At the WC level, Zr2V3Pt (10-10) (P63/mmc) (13.2 Å thick) shows a density of electronic states g(E) within roughly 0.2 eV on either side of the Fermi level of 1.227 states/eV per atom. According to r2SCAN+SOC, Ti2NbMoC4 (R-3m) has a density of electronic states g(E) within roughly 0.2 eV on either side of the Fermi level of 0.369 states/eV per atom. At the hybrid DFT (HSE06) level, VNiGa (P63/mmc) shows a density of electronic states g(E) within roughly 0.2 eV on either side of the Fermi level of 0.648 states/eV per atom. According to DFT (PBEsol), the (110) surface of Hf4NbC2N3 (I4mm) (4.5 Å film) has a density of electronic states g(E) within roughly 0.2 eV on either side of the Fermi level of 0.511 states/eV per atom. According to BEEF-vdW, the (11-20) surface of Hf2S (P63/mmc) (5.0 Å film) has a density of electronic states g(E) within roughly 0.2 eV on either side of the Fermi level of 1.138 states/eV per atom. According to hybrid DFT (HSE06), the (10-10) surface of Ti2InN (P63/mmc) (7.9 Å film) has a density of electronic states g(E) within roughly 0.2 eV on either side of the Fermi level of 0.552 states/eV per atom. According to DFT (r2SCAN), the (100) surface of HfTiNi2 (P21/m) (14.2 Å film) has a density of electronic states g(E) within roughly 0.2 eV on either side of the Fermi level of 0.668 states/eV per atom. At the hybrid DFT (HSE06) level, the (010) surface of V2CuGa (P21/m) (4.7 Å film) shows a density of electronic states g(E) within roughly 0.2 eV on either side of the Fermi level of 0.425 states/eV per atom. According to v2-sregTM, Y2Pt4InGa (P-3m1) has a density of electronic states g(E) within roughly 0.2 eV on either side of the Fermi level of 0.519 states/eV per atom. At the hybrid DFT (HSE06) level, CuAl5 (101) (P4/mmm) (13.6 Å thick) (remark: doubtful) shows a density of electronic states g(E) within roughly 0.2 eV on either side of the Fermi level of 0.352 states/eV per atom. At the hybrid DFT (HSE06) level, CaAg2In (110) (Fm-3m) (7.3 Å thick) (remark: doubtful) shows a density of electronic states g(E) within roughly 0.2 eV on either side of the Fermi level of 0.370 states/eV per atom. According to DFT (r2SCAN), RhPdAs (10-10) (P-62m) (11.1 Å thick) has a density of electronic states g(E) within roughly 0.2 eV on either side of the Fermi level of 0.380 states/eV per atom. According to TM, TiIr2 (010) (Cmmm) (11.8 Å thick) has a density of electronic states g(E) within roughly 0.2 eV on either side of the Fermi level of 0.757 states/eV per atom. According to DFT (r2SCAN), the (110) surface of HfZr2CN2 (I4/mmm) (9.1 Å film) has a density of electronic states g(E) within roughly 0.2 eV on either side of the Fermi level of 0.205 states/eV per atom. According to MS-PBEl, the (110) surface of V2CoPd (P4/mmm) (7.4 Å film) has a density of electronic states g(E) within roughly 0.2 eV on either side of the Fermi level of 0.993 states/eV per atom. At the DFT (PBEsol) level, the (101) surface of Cr2B (I4/mcm) (11.4 Å film) shows a density of electronic states g(E) within roughly 0.2 eV on either side of the Fermi level of 0.951 states/eV per atom. According to hybrid DFT (HSE06), Hf2MnRh (110) (P4/mmm) (4.5 Å thick) has a density of electronic states g(E) within roughly 0.2 eV on either side of the Fermi level of 0.563 states/eV per atom, a spin polarization near the Fermi level of -29.54 % and a maximum local spin moment of 3.563 μB. At the PBEsol+D3(BJ) level, the (100) surface of Mg2Zn3Al2 (C2/m) (9.1 Å film) shows a density of electronic states g(E) within roughly 0.2 eV on either side of the Fermi level of 0.300 states/eV per atom. According to DFT (PBEsol), the (110) surface of L10 NiFe (P4/mmm) (3.5 Å film) has a density of electronic states g(E) within roughly 0.2 eV on either side of the Fermi level of 1.044 states/eV per atom, a spin polarization near the Fermi level of -65.14 % and a maximum local spin moment of 2.839 μB. At the r2SCAN+rVV10 level, In3Se2S2 (C2/m) shows a density of electronic states g(E) within roughly 0.2 eV on either side of the Fermi level of 0.176 states/eV per atom. At the DFT (r2SCAN) level, WPt2Ni (100) (I4/mmm) (3.8 Å thick) shows a density of electronic states g(E) within roughly 0.2 eV on either side of the Fermi level of 1.212 states/eV per atom. At the DFT (r2SCAN) level, PrMn2Ge2 (100) (I4/mmm) (3.9 Å thick) shows a density of electronic states g(E) within roughly 0.2 eV on either side of the Fermi level of 0.798 states/eV per atom, a spin polarization near the Fermi level of 83.44 % and a maximum local spin moment of 4.037 μB. At the hybrid DFT (HSE06) level, a (10-10)-cut slab of Nb6CN2 (around 9 Å in thickness, indices relative to the ordered structure's axes, outermost Nb exchanged for W) shows a density of electronic states g(E) within roughly 0.2 eV on either side of the Fermi level of 0.433 states/eV per atom. According to DFT (PBEsol), CoPd3Ni4 (I4/mmm) has a density of electronic states g(E) within roughly 0.2 eV on either side of the Fermi level of 1.375 states/eV per atom, a spin polarization near the Fermi level of -72.28 %, a shear modulus (VRH average) of 91.18 GPa, an isotropic Young's modulus in the Voigt–Reuss–Hill (VRH) scheme of 239.6 GPa, a single-crystal elastic constant C11 of 296.6 GPa and a single-crystal elastic constant C12 of 169.9 GPa. At the TASK level, TiNbMoCo (Imm2) shows a density of electronic states g(E) within roughly 0.2 eV on either side of the Fermi level of 1.004 states/eV per atom and a Fermi-surface average of v_F of 3.170 10⁵ m/s. At the DFT (PBEsol) level, a (101)-cut slab of Sr3Co2O4Cl2 (ca. 8 Å thick) shows a density of electronic states g(E) within roughly 0.2 eV on either side of the Fermi level of 0.390 states/eV per atom, a spin polarization near the Fermi level of -85.25 % and a maximum local spin moment of 2.147 μB. According to DFT (PBEsol), MnHgTe2 (11-20) (R-3m) (5.7 Å thick) has a density of electronic states g(E) within roughly 0.2 eV on either side of the Fermi level of 0.490 states/eV per atom, a spin polarization near the Fermi level of 23.89 % and a maximum local spin moment of 3.547 μB. According to DFT (PBEsol), a (110)-cut slab of NiAu2Zn (ca. 8 Å thick) has a density of electronic states g(E) within roughly 0.2 eV on either side of the Fermi level of 0.489 states/eV per atom. At the r2SCAN+SOC level, YTaAl (100) (P4/nmm) (10.1 Å thick) shows a density of electronic states g(E) within roughly 0.2 eV on either side of the Fermi level of 0.980 states/eV per atom. At the DFT (r2SCAN) level, HfPdAu2 (001) (Pmmn) (15.0 Å thick) shows a density of electronic states g(E) within roughly 0.2 eV on either side of the Fermi level of 0.477 states/eV per atom. According to hybrid DFT (HSE06), LaAu2ZnGa2 (10-10) (P-3m1) (11.4 Å thick) has a density of electronic states g(E) within roughly 0.2 eV on either side of the Fermi level of 0.442 states/eV per atom. According to AM05, a (0001)-cut slab of Li (lithium) (ca. 15 Å thick) has a density of electronic states g(E) within roughly 0.2 eV on either side of the Fermi level of 0.508 states/eV per atom.